formula  space group  functional  result
HfWN2  No. 8  PET-OMAD-S (machine-learned potential)  Voigt–Reuss–Hill shear modulus 168.8 GPa; isotropic Young's modulus in the Voigt–Reuss–Hill (VRH) scheme 423.9 GPa; largest normal-mode wavenumber at the simulation cell's Brillouin-zone center 581.4 cm^-1; energy per atom referenced to the C2/m atomic arrangement -5.817 meV atom⁻¹; Voigt-Reuss-Hill Poisson ratio ν_VRH 0.255; longitudinal wave speed cL in a polycrystal 5.863 km/s
CdMg3S2Te2  Cmm2  r2SCAN meta-GGA  mean atomic volume 28.2 Å³/atom
In  Im-3m  SevenNet-0 (machine-learned potential)  total energy with respect to the R-3m structure 11.63 meV atom⁻¹
Co2PdNi  No. 187  DFT (PBE)  mean atomic volume 12.2 Å³/atom